Simulation summary

With GW (G0W0 from r2SCAN), we obtain for HfNCl (R-3m, No. 166) (start: r²SCAN) a calculated band gap of 3.5 eV. Measurements on it find a band gap of 3.5 eV (β, indirect, approximate).